Crystal; Space group; System; Functional; Remark; Result
single Ag-for-Rh substitution 0.8 Å deep in Si-terminated RhSi(011) (MnP prototype); -; b < a < c setting; r²SCAN+rVV10 on rescaled rev-vdW-DF2 geometries; the same calculation in rev-vdW-DF2 missed its lab check on pure metals; "substitution energy E_sub (Ag on the Rh site, elemental solid reference states) 1.68 eV; segregation energy ΔE_seg referenced to a like site 3.3 Å beneath the surface (negative values favour this site) -0.55 eV"
gaseous hafnium tetrachloride (HfCl4); -; Hf atom (bonded to 4 Cl), isolated molecular species; RPBE ΔSCF on r²SCAN+rVV10 geometries; "its lab check passed, but lacked some of these elements; its calibration, in a metal, may not carry over; less sure for a transition metal in a compound"; Hf 4f7/2 CEBE (vs. vacuum, calibrated to one measured line) 23.91 eV
AlH3(N(CH3)3)* → AlH3* + N(CH3)3* on the Ru(0001) surface; -; -; optB88-vdW//rev-vdW-DF2; "the same calculation in rev-vdW-DF2 missed its lab check; it probably has a faster way to split"; "reaction barrier measured from the adsorbed reactant 1.28 eV; apparent activation barrier, referenced to the gas-phase reactant -2.69 eV"
bond scission in CH3NC* to give CH3N* and a carbon adatom on the Al-terminated (110) facet of γ-TiAl; -; -; r²SCAN+rVV10//rev-vdW-DF2; "the same calculation in rev-vdW-DF2 missed its lab check; the slab's lower magnetic state isn't used"; reaction barrier measured from the adsorbed reactant 0.82 eV
cleavage of the Ir(CO)–CO bond in gas-phase Ir(CO)2; -; -; PBE0-D3(BJ)//ωB97X-D3(BJ); not checked against measurements; energy required to break the bond at T = 0 K 2.18 eV
all-amorphous Al2O3-on-InGaZnO4 stack; -; "Al atom (bonded to 6 O at 1.88 to 2.20 Å; 0.6 Å into the amorphous Al2O3 from the interface) in a stack"; HSE06; one small model of the interface; ground-state IAO charge of Al 1.23 e
Ca-Si co-doped h-BN-like AlN (8.33% Ca, 8.33% Si of cation sites), constrained to be planar; -; +2% biaxial strain relative to the wurtzite phase's (0001) plane, one Al40Ca4Si4N48 SQS cell; HSE06 on r²SCAN+rVV10 geometries; this method missed its lab check; calculated band gap (counting any defect levels) 4.23 eV
monoclinic ZrHfO4; Pc; oxygen divacancy (V_O–V_O), atomically ordered alloy, global-minimum geometry for each charge state q; HSE06; "the supercell may bias an open shell's anisotropy; its two charges lie on unlike sites or axes; a charge isn't stable at this strain; not checked against measurements"; thermodynamic transition level ε(+1/0) relative to the valence band maximum under +2% biaxial strain in the (001) plane 3.860 eV
ZrO2 in the tetragonal P42/nmc structure with Y replacing 3.12% of the cations and F replacing 1.56% of the anions; -; fully relaxed, single Zr31YO63F SQS; r²SCAN+rVV10; -; "mass per unit volume 6.063 g/cm³; effective polar phonon frequency ω_eff 207 cm⁻¹"
gaseous MoOCl3⁻; -; triplet, anion of: trichlorooxomolybdenum; r²SCAN-D4//ωB97X-D3(BJ); the singlet is spin-contaminated, so the true gap is probably about twice this; E_el(S = 0) − E_el(S = 1) 0.23 eV
the gas-phase dissociative ionization e⁻ + SnMe3(SiH3) → SnMe2(SiH3)⁺ + CH3 + 2 e⁻; -; -; PBE0-D3(BJ)//ωB97X-D3(BJ); not checked against measurements; thermodynamic threshold energy at 0 K 9.23 eV
hexagonal SiC; P6_3mc; Ni_Si at the Si core of the basal-plane 30° Shockley partial dislocation, 4H polytype, Burgers vector 1/3⟨1-100⟩, line along ⟨11-20⟩, glide plane (0001), core structure: glide set, with its core atoms paired along the line, one defect per 12.3 Å of line; HSE06 on r²SCAN geometries; the same calculation in r2SCAN missed its lab check in Si; "binding energy to the dislocation (positive = attractive) for a mid-gap Fermi level, charge state 0 at the core and -1 in the bulk 1.59 eV; dislocation binding energy of the defect with charge 0, positive if attractive 2.33 eV; dislocation binding energy of the defect with charge -1, positive if attractive 1.54 eV"
surface reaction SiCl2SiCl3(a) → SiCl3(a) + SiCl2(a) over Si-terminated PtSi(011) (axes b < a < c); -; -; RPBE//rev-vdW-DF2; not checked against measurements; reaction energy with each species adsorbed separately -0.35 eV
gas-phase dissociation NtBu → (CH3)2CN + CH3; -; parent molecule: tert-butylnitrene; PBE0-D3(BJ)//ωB97X-D3(BJ); not checked against measurements; energy required to break the bond at T = 0 K 0.80 eV
bare TiN (100) substrate; -; "O atom (in CH3O2S; bonded to S, and to Ti of the surface; one of 2 alike) of reacted MeSO3H (split into CH3O2S (on Ti) and OH (on Ti)), at a coverage of 0.86/nm²"; PBEsol ΔSCF on r²SCAN+rVV10 geometries; "its lab check passed, but had no case like this; other products may be lower"; O 1s core-level binding energy (CLBE, Fermi-level reference, aligned to one measured peak) 532.14 eV
cubic Ir7Sc4Si6; Im-3m; cell and coordinates from the r²SCAN meta-GGA; PBEsol; -; "ballistic conductance per unit area across the (001) plane 0.320 ×10¹⁵ S/m²; ballistic conductance per unit area across the (110) plane 0.337 ×10¹⁵ S/m²; ballistic conductance per unit area across the (111) plane 0.344 ×10¹⁵ S/m²"
p-OSG (SiCOH) with 2 CH3 per 3 Si (cell composition Si27C18O45H54); -; one triplet O2 molecule, in the limiting constriction of one cell, whose centre lies 2.66 Å from the nearest atom of the undistorted network, shortest contact 2.69 Å for O···H; r²SCAN+rVV10; "not checked against measurements; the glass is a bond-switching model; the search can miss sites where the gas takes an electron or reacts; the top is approximate, as no saddle converged"; "permeation activation energy E_P (maximum along the most favorable pathway through the glass, measured from the free gas) -0.11 eV; diffusion barrier (highest point on the lowest-barrier path through the glass, relative to the lowest-energy site) 0.13 eV; ZPVE contribution to the permeation energy barrier 0.01 eV"
5-atom Pt cluster on the bare m-HfO2(-111) surface; -; putative global minimum, unreacted with the surface; PBEsol; "the same calculation in r2SCAN+rVV10 missed its lab check; rests on an intact structure that is metastable against reacting with the surface"; "E_b = [n E_adatom/slab − E_cluster/slab − (n − 1) E_slab]/n 1.34 eV; single-atom removal energy, referenced to an isolated adatom on the surface 1.45 eV"
amorphous form of In2O3; -; O atom (bonded to 3 In at 2.04 to 2.10 Å) (the highest in coupling of 3 such), no defects, quench #1; r²SCAN with semicore states; "such values missed their lab check; a learned potential made the glass"; ¹⁷O quadrupole coupling constant (C_Q) 4.93 MHz
C; Fd-3m; Sb on C's site, charge +1, no free-carrier scattering, 1e20 defects/cm³; PBEsol (partly with r²SCAN force constants) + T-matrix and Boltzmann transport; "the same calculation in r2SCAN missed its lab check on dopants that give free carriers; from a small supercell, whose images affect the defect strongly"; "lattice thermal conductivity at 300 K with a boundary scattering length of 20 nm 63.3 W/(m·K); lattice thermal conductivity at 300 K with a boundary scattering length of 100 nm 167 W/(m·K); lattice thermal conductivity at 300 K with a boundary scattering length of 1000 nm 296 W/(m·K)"
loss of one F atom from adsorbed CH3F to the Ir(211) surface, leaving CH3* and F*; -; -; rev-vdW-DF2; -; "breaking C-F bond distance at the TS 2.02 angstrom; modulus of the imaginary harmonic frequency of the transition structure on a rigid slab 486 cm⁻¹; net Bader charge of the adsorbate at the transition state -0.21 e; ZPE(TS) − ZPE(reactant state) -0.10 eV"
one N atom replacing one O atom in amorphous In-Ga-Zn oxide (In:Ga:Zn atomic ratio 5:1:3); -; O site, original bond lengths 1.79 Å (Ga), 1.88 Å (Zn), 2.10 Å (In); HISS; "a learned potential made the glass; not checked against measurements, and a related check on crystals missed; a single hole may be bound too weakly; one site in one model"; effective Hubbard correlation energy U of the defect 0.34 eV
OH-terminated amorphous InGaZnO4 (6.9 OH nm⁻²); -; "surface Ga atom (bonded to 4 O, and to N of the adsorbate; 0.6 Å below the adsorbate-free surface's top heavy atom) beside intact adsorbed Ta(NMe2)5, at a coverage of 0.86/nm²"; HSE06 ΔSCF on r²SCAN+rVV10 geometries; "its lab check passed, but had no case like this; one small patch, and a learned potential made the glass; the surface is metastable, as it has a lower form; at best metastable, as a reacted form is lower"; E_B(Ga 2p3/2) − E_B(substrate Ga 2p3/2) 0.17 eV
dissociation of gas-phase TeOCl2⁺ into TeCl2⁺ and O; -; -; ωB97M-V//ωB97X-D3(BJ); not checked against measurements; dissociation energy D_0 2.15 eV
hydrogenated amorphous silicon carbonitride (SiCN:H) with 39% H (modelled as Si36N22C28H54); -; reaction Si-N + H2 → Si-H + H-N of one molecule with one Si-N bond, at one 1.78 Å bond picked as typical, with the attacked Si bonded to 3 N and 1 C, and the leaving N to 3 Si at angles of 120° and 125° to the bond; rev-vdW-DF2 on r²SCAN+rVV10 geometries; "barely checked against measurements; the glass is a bond-switching model; other bonds change too; probably about 0.2 eV too low, to judge by coupled cluster on molecules; the highest of 3 saddles; a higher saddle may lie on the way"; "E_TS (vs. free gas + empty glass) 2.22 eV; transition-state energy above the molecule's lowest state beside the bond 2.29 eV"
amorphous 2:1:1 indium-gallium-zinc oxide; -; "O atom (bonded to 2 In and 2 Zn; 2.56 Å from the defect) at interstitial H (charge -1; as H on metal; nearest metals Zn at 1.7 Å, Zn at 1.8 Å, In at 2.1 Å, In at 3.1 Å and In at 3.3 Å)"; r2SCAN; "such values missed their lab check; a learned potential made the glass; usually not the lowest form at this charge"; "¹⁷O quadrupole coupling constant (C_Q) -3.44 MHz; quadrupole asymmetry parameter η 0.31"
LaSi2; I41/amd; jump of one host Si atom into a neighboring Si vacancy, 2.44 Å jump with fractional vector -0.5, 0, 0.08; r2SCAN; not checked against measurements; migration energy E_m 0.57 eV
amorphous 1:1:2 indium-gallium-zinc oxide; -; "O atom (neighbours Ga at 1.84 Å (which has 4 O), Zn at 1.95 Å (4 O), Zn at 1.95 Å (4 O), Zn at 2.41 Å (4 O); 2.58 Å from the defect) at an O vacancy holding one H (charge +1; as H on metal; the missing O was bonded to 1 In and 2 Zn; nearest metals Zn at 1.8 Å, Zn at 1.9 Å, In at 2.8 Å, Zn at 2.8 Å and Zn at 3.3 Å)"; HSE06 on r²SCAN geometries; "such values missed their lab check; a learned potential made the glass"; "¹⁷O quadrupole coupling constant (C_Q) 3.63 MHz; quadrupole asymmetry parameter η 0.58"
antifluorite Rh2P; -; (111) single crystal, in-plane transport perpendicular to [10-1], fully diffuse surface scattering (p = 0); r²SCAN + a Boltzmann size-effect model; "not checked against measurements; its bulk resistivity comes from a calculation that missed its lab check"; "ρ(295 K) of a square wire, w = h = 5 nm 20.2 micro-ohm cm; ρ(295 K) of a square wire, w = h = 10 nm 12.4 micro-ohm cm; ρ(295 K) of a square wire, w = h = 20 nm 8.17 micro-ohm cm"
a Si dangling bond (backed by two Ge and one Si) near the interface of HfO2/SiO2 on Si0.75Ge0.25(001) strained to Si; -; 0.6 Å into the Si0.75Ge0.25 from interface 4, the lower (001) face of Si0.75Ge0.25 against SiO2, total charge 0, reaction: Si-H + NH3 → Si-NH2 + H2; r²SCAN+rVV10; "one path at one site in one model; the bonds that change differ from those named; an end point may not be fully relaxed; more than one step, with one saddle converged; not checked against measurements"; energy of the transition state with respect to a lone neutral passivated site and a free NH3 molecule 1.32 eV
splitting of SiHOH* into co-products OH* and SiH* on the (110) face of molybdenum; -; -; harmonic transition-state theory on RPBE//rev-vdW-DF2; -; "log10(k_1/s⁻¹), forward step, T = 200 °C 2.7; log10(k_1/s⁻¹), forward step, T = 300 °C 4.3; log10(k_1/s⁻¹), forward step, T = 400 °C 5.5; common logarithm of the rate constant of the back reaction in s⁻¹ per site, at 300 °C and unit coverages 4.7"
aqueous cleavage of the In-N bond of In(OH)2(H2O)-NHIn(OH)2(H2O) (a cluster model of InN) by H2O2 (keeping its O-O bond); -; extra explicit waters: 3, etchant: 1 M, path: new group binds to the metal first; ωB97M-V/C-PCM//B3LYP-D4; "this method missed its lab check; includes the metal's uptake of water; the metal may hold too few waters; forms with a further bridge, which can be much lower, were left out"; "reactant-complex free energy at 25 °C, referenced to the free reactants -45.6 kJ/mol; Gibbs free energy of the first transition state (In-O bond formation and H transfer) relative to the separated reactants at 25 °C -11.7 kJ/mol; relative free energy of the pre-cleavage intermediate carrying a new non-aqua ligand on the metal (25 °C, sum of isolated reactants set to zero) -46.3 kJ/mol; ΔG_TS2 relative to the free reactants (In-N breaking, T = 25 °C) 29.9 kJ/mol; free energy of the product complex with respect to the isolated reactants at 25 °C -35.5 kJ/mol"